amorphous Ga-Zn oxide (Ga:Zn = 1:1), O atom (bonded to 2 Ga and 1 Zn at 1.85 to 1.92 Å), defect-free, quenched sample 4
functional: r2SCAN meta-GGA
remark: such values missed their lab check; a learned potential made the glass
quadrupole coupling C_Q of ¹⁷O: 5.93 MHz
field-gradient asymmetry η: 0.03

hydroxylated α-Al2O3(0001) with 15.3 bridging OH per nm², reaction O-TaCl4* + H2O → O-TaCl3(OH)* + HCl (co-reactant's ligand exchange; following O-H* + TaCl5 → O-TaCl4* + HCl; the grafted Ta is bonded to one O and two OH of the surface), 1.37 nm² cell
functional: transition-state theory on RPBE//r2SCAN+rVV10
remark: r2SCAN+rVV10 missed its lab check on barriers; a higher saddle may lie on the way; a lower path may exist
log10 of the rate constant of crossing the barrier in s⁻¹ (from the adsorbed state, 300 °C): 4.2
log10 of the rate constant of crossing the barrier in s⁻¹ (from the adsorbed state, 400 °C): 5.4

bare RuAl(110), surface Ru atom (bonded to 6 Al and 4 Ru, and to 2 C of the adsorbate; 0.2 Å above the adsorbate-free surface's top heavy atom) beside intact adsorbed CoCp2, coverage 1.00 per nm²
functional: RPBE ΔSCF on r2SCAN+rVV10 geometries
remark: its lab check passed, but had no case like this; partly dissociated, with a bond stretched by over 18%; may be in another magnetic state; at best metastable, as a reacted form is lower
core-level Ru 3d5/2 binding-energy shift (relative to the substrate's own line): 0.33 eV

H/Ge(110) (H-capped everywhere but the reacting site), gain peak (mostly the antisymmetric C-H stretch of CH3 bonded to Si) in the infrared difference spectrum (after less before, reacting groups only, field normal to the surface, 20 cm-1 line width) of the step SiH3CH3(g) → SiH2CH3* + H* (at two bonded surface atoms (bare Ge and bare Ge)), 1.4 nm² cell
functional: r2SCAN+rVV10
remark: not checked against measurements; the product may have lower forms
infrared intensity gained (per cell, as that of one line of the same height): 2.4 km/mol

the aqueous equilibrium [WO4]²⁻ + C7H6O3 ⇌ [WO2(C7H4O3)(OH)2]²⁻, ligand, in any protonation state: salicylate
functional: ωB97M-V/C-PCM//B3LYP-D4 with no outer waters
remark: not checked against measurements, and ωB97M-V/SMD's mean absolute error on binding constants is 9.3 log units
log10 of the equilibrium constant at 25 °C: 7.8

C (Fd-3m), Se on C's site, net spin 1 μB at charge -1 and 0 μB at charge -2, in a metastable form at charge -1
functional: HSE06 hybrid DFT
remark: such energies were too low in their lab check
vertical photoionization energy (electron release from charge -2): 0.96 eV
vertical emission energy if radiative (hole capture at charge -2): 4.34 eV

ZrSi2 (Cmcm), free-standing 1.32 nm diameter [001] nanowire, 30 atoms per repeat, as Zr10Si20, 300 K, current along the wire
functional: PBEsol on rescaled r2SCAN geometries
remark: not checked against measurements
ballistic conductance (Fermi level shifted by -0.2 eV): 5.01 G₀
ballistic conductance (Fermi level shifted by -0.1 eV): 4.33 G₀
ballistic conductance (Fermi level shifted by +0.1 eV): 5.52 G₀
ballistic conductance (Fermi level shifted by +0.2 eV): 7.21 G₀

reactant complex (RC) for the abstraction W(CH3)6(g) + NH2(g) → W(CH2)(CH3)5(g) + NH3(g), doublet
functional: PBE0-D3(BJ)//ωB97X-D3(BJ)
remark: not checked against measurements
enthalpy at 298 K relative to the separated reactants: -72.2 kJ/mol

solid Cr(C6H6FN)(CO)3 (C6H6FN has SMILES Nc1ccc(F)cc1), molecular crystal, space group Pnma, 4 formula units per primitive cell
functional: rev-vdW-DF2
remark: this method missed its lab check on differences between like compounds
change in zero-point energy on sublimation: -5.2 kJ/mol

the reaction Ni(Me-amd)2* → Ni(CH3NC(CH3)NCH2)(Me-amd)* + H* on Al/Ni-terminated NiAl(110) precovered with 21.9 Ni per nm², 1.64 nm² cell, Me-amd: N,N'-dimethylacetamidinate
functional: harmonic transition-state theory on rev-vdW-DF2
remark: this method missed its lab check on clean surfaces' barriers; the surface itself rearranges; the program warned about an electronic state; may be too fast, as any rise to the separated fragments isn't counted
log10 of the forward rate constant in s⁻¹ (200 °C): 8.7
log10 of the forward rate constant in s⁻¹ (300 °C): 9.6
log10 of the forward rate constant in s⁻¹ (400 °C): 10.2

gas-phase reaction CH3C(CH3)NCHCH2 → CH3C(CH3)NH + C2H2
functional: r2SCAN+rVV10//PBE0-D3(BJ)
remark: not checked against measurements
reaction enthalpy at 298 K: 166.4 kJ/mol

subsurface interstitial B under the Mo/Si-terminated tetragonal MoSi2(110) surface, 1.9 B atoms/nm², most stable site 2.15 to 4.3 Å deep
functional: RPBE on rescaled rev-vdW-DF2 geometries
remark: the same calculation in rev-vdW-DF2 missed its lab check on pure metals
absorption energy (B taken from gaseous BH3 minus 3/2 H2, negative if exothermic): 0.69 eV
energy relative to B on the surface: 0.83 eV

aminated monoclinic HfO2(001), with 3.8 bridging NH2 and 3.8 bridging OH per nm², surface N atom (bonded to 2 H, and to O of the adsorbate; 1.2 Å above the adsorbate-free surface's top heavy atom) beside reacted atomic O (turned into H2NO (with NH2 from the slab, on Hf)), coverage 0.95 per nm²
functional: HSE06 ΔSCF on r2SCAN+rVV10 geometries
remark: its lab check passed, but had no case like this; the surface is metastable, as it has a lower form; other products may be lower
core-level N 1s binding energy (from the vacuum level of the adsorbate-free surface, calibrated to one measured line): 404.77 eV

aqueous-phase H2SO5 oxidation of the Si(SiH3)2F-SiH3 cluster model of Si at its Si-Si bond, 3 further explicit waters, etchant at 1 mol/L, its parts already together, multistep oxidation
functional: ωB97M-V/SMD//B3LYP-D4
remark: this method missed its lab check
Gibbs energy of the reactant complex relative to the separated reactants (25 °C): 24.2 kJ/mol
Gibbs energy of the intermediate relative to the separated reactants (adduct, 25 °C): 83.6 kJ/mol
Gibbs energy of the second transition state relative to the separated reactants (Si-O forms, Si-Si breaks, O-O breaks and H transfer, 25 °C): 103.1 kJ/mol
Gibbs energy of the product complex relative to the separated reactants (25 °C): -501.0 kJ/mol

the aqueous half-reaction [Ce(H3SiO4)(H2O)7]³⁺ + e⁻ ⇌ [Ce(H3SiO4)(H2O)7]²⁺, ligand, in any protonation state: silicate
functional: PBE0-D3(BJ)/SMD//B3LYP-D4 with 12 explicit outer waters
remark: the method's mean absolute error on like measurements is 0.19 V
standard reduction potential vs SHE: 2.01 V

SiH3N(CH3)2* → N(CH3)2* + SiH3* on the (110) face of CsCl-type RuSi, Ru/Si-terminated, with an Si precoverage of 14.4 per nm², 0.97 nm² cell
functional: harmonic transition-state theory on optB88-vdW//rev-vdW-DF2
remark: the same calculation in rev-vdW-DF2 missed its lab check on clean surfaces' barriers; the surface itself rearranges
log10 of the backward rate constant in s⁻¹ (300 °C, per site at unit coverages): 2.0

aqueous-phase HF plus H3O⁺ step cleaving the Ge-Ge bond of Ge(GeH3)2(OH)-GeH3 (cluster representation of germanium), 3 further explicit waters, etchant at 1 mol/L, its parts already together, an alternative to the lowest path found, direct path with no adduct
functional: ωB97M-V/C-PCM//B3LYP-D4
remark: this method missed its lab check; ωB97M-V's barriers for Ge and SiGe are far above those from measured etch rates
Gibbs energy barrier at 25 °C (largest rise from the reactants or any minimum reached first): 170.8 kJ/mol

amorphous In2O3, In atom (bonded to 5 O; 3.84 Å from the defect) at interstitial H (charge -1; as H on metal; nearest metals In at 1.7 Å, In at 2.2 Å, In at 2.6 Å, In at 2.8 Å and In at 2.9 Å)
functional: r2SCAN meta-GGA
remark: not checked against measurements; a learned potential made the glass; usually not the lowest form at this charge; without the cell's charged background, about 0.2 eV higher per unit of positive charge; with the core hole its sign may differ
initial-state In 1s binding-energy shift (relative to its element's mean in the defect-free film): -0.07 eV
initial-state In 1s binding-energy shift (relative to the same atom without the defect): -0.31 eV

O vacancy near the interface in HfO2/SiO2/Si(110), 0.4 Å into the amorphous SiO2 from interface 3, the second interface of SiO2 with HfO2, total charge 0, reaction: Si-Si + H2 → Si-H + H-Si
functional: r2SCAN meta-GGA
remark: one path at one site in one model; not checked against measurements
energy of the transition state relative to the neutral site alone and H2 in the gas: 2.49 eV
energy of the final state relative to the neutral site alone and H2 in the gas: 0.05 eV

4H-SiC, substitutional silver on the silicon site (AgSi), 4H polytype, charge +1, spin 1, on the hexagonal site of Si, about C1 symmetry, nucleus: C with 3 Si at 1.85 to 1.89 Å and 1 Ag at 2.12 Å, 3.51 Å from the atom with the most spin
functional: DD-PBE0 on HSE06 geometries
isotropic ¹³C hyperfine coupling a: 10.9 MHz
axial ¹³C hyperfine coupling b (A∥ = a + 2b): 11.6 MHz
net spin on the atom (in its Voronoi cell): 0.249 electrons

amorphous In-Zn oxide (In:Zn = 2:1), O atom (bonded to 2 In and 2 Zn at 1.95 to 2.22 Å), defect-free, quenched sample 8
functional: r2SCAN meta-GGA
remark: such values missed their lab check; a learned potential made the glass
quadrupole coupling C_Q of ¹⁷O: 2.41 MHz
field-gradient asymmetry η: 0.53

Cu(iPr-amd) adsorbed on Al/Cu-terminated θ-CuAl2(101), iPr-amd: N,N'-diisopropylacetamidinate
functional: optB88-vdW//rev-vdW-DF2
remark: the same calculation in rev-vdW-DF2 missed its lab check on binding energies
harmonic free energy of adsorption at 10 Pa (200 °C): -2.89 eV
harmonic free energy of adsorption at 10 Pa (300 °C): -2.56 eV
harmonic free energy of adsorption at 10 Pa (400 °C): -2.24 eV

zinc-blende InP (F-43m), vacancy of P next to interstitial H, charge 0, C2v symmetry, local vibrational mode: the 2nd highest of 3, a bend or wag of H across its bonds to In and In
functional: PBEsol at r2SCAN's lattice
remark: the cell may be too small; may depend on the cell's size and k-points
harmonic wavenumber: 614 cm-1

Si dangling bond with three O back-bonds and added CH3 near the SiO2 interface on the polar faces of 4H-SiC, 4.6 Å into the amorphous SiO2 from interface 1, the Si face, (0001), of 4H-SiC against SiO2
functional: HSE06 hybrid DFT
remark: one site in one model; the site was built around H, so may be tight; a lower structure may be missing; not checked against measurements
binding energy (positive if bound) relative to a free CH3 radical (charge 0 before and after): 3.91 eV
binding energy (positive if bound) relative to a free CH3 radical (Fermi level at the VBM of 4H-SiC): 1.85 eV
binding energy (positive if bound) relative to a free CH3 radical (Fermi level at mid-gap of 4H-SiC): 3.41 eV
binding energy (positive if bound) relative to a free CH3 radical (Fermi level at the CBM of 4H-SiC): 3.88 eV

SiH3CH2CHCH2* → CH2CHCH2* + SiH3* step on the Ni/Si-terminated NiSi(010) slab (bulk axes ordered b < a < c)
functional: RPBE//rev-vdW-DF2
remark: a much lower path may exist
activation barrier from the adsorbed reactant: 1.37 eV
energy of the transition state relative to the gas-phase reactant: -0.02 eV

zircon-type HfSiO4, silicon-yttrium pair (SiHf–YHf), charge -2, C1 symmetry
functional: HSE06 at r2SCAN's lattice
mean distance from Si to 3 O neighbours (for the defect's Si): 1.724 Å

TiAl3 (I4/mmm), K on Al's site, the lowest of the inequivalent sites
functional: r2SCAN meta-GGA
Bader charge of K: 0.43 e
magnetic moment of K: 0.08 μB
relaxation volume: 16.4 Å³
shortest K-Ti distance: 2.85 Å
shortest K-Al distance: 2.98 Å

MgO, gallium-vacancy pair (GaMg–VMg), charge +2, spin 3/2, about C2v symmetry, nucleus: Mg with 6 O at 2.00 to 2.23 Å, 2.23 Å from the atom with the most spin, mean of 2 alike
functional: HSE06 hybrid DFT
remark: the isotropic part lacks core polarization
isotropic ²⁵Mg hyperfine coupling a: 1.86 MHz
axial ²⁵Mg hyperfine coupling b (A∥ = a + 2b): -0.27 MHz

luzonite-type Ga0.75Al0.25As, substitutional beryllium on the gallium site (BeGa), an ordered alloy, with the pure elements as reservoirs
functional: HSE06 hybrid DFT
remark: not checked against measurements
formation energy with Fermi level in mid gap: 0.36 eV
most stable charge with Fermi level in mid gap: -1 e
formation energy with Fermi level at valence band top (charge -1): 1.19 eV

corundum-type Ga2O3, substitutional lanthanum on the gallium site (LaGa), neutral, La relaxed off the site, 1e20 defects/cm³, averaged over directions
functional: PBEsol (partly with r2SCAN force constants) + T-matrix and Boltzmann transport
remark: the same calculation in r2SCAN missed its lab check; the change in the bonds probably reaches beyond the atoms calculated
reduction of the lattice thermal conductivity at 300 K: 18 %
added thermal resistivity at 300 K: 14 m K/kW

amorphous mixed oxide of indium, gallium and zinc in the atomic proportions 5:1:6, Zn atom (bonded to 4 O; 2.78 Å from the defect) at an O vacancy with one H 2.5 Å away (charge -1; as H on metal; the missing O was bonded to 2 In and 2 Zn; the metals nearest to the vacant site are In at 1.6 Å, In at 1.9 Å, In at 2.5 Å, Zn at 2.5 Å and Zn at 2.8 Å)
functional: r2SCAN meta-GGA
remark: not checked against measurements; a learned potential made the glass; it may ionize in a larger cell; metals trap two of the electrons, and in HSE06 such forms are almost never as stable as charge +1; includes a lasting rearrangement of the glass; without the cell's charged background, about 0.2 eV higher per unit of positive charge; with the core hole its sign may differ
initial-state Zn 1s binding-energy shift (relative to its element's mean in the defect-free film): 0.37 eV
initial-state Zn 1s binding-energy shift (relative to the same atom without the defect): 0.38 eV

wurtzite GaN (P63mc), Al on Ga's site next to P on N's site, net spin 1 μB at charge +1 and 0 μB at charge 0
functional: r2SCAN meta-GGA
remark: the pair isn't bound at some charges; one charge would lose its carrier to a band; depends on the cell's size; such barriers missed their lab check, and real ones can be far lower
classical capture barrier from the configuration-coordinate curves (hole capture at charge 0): 0.10 eV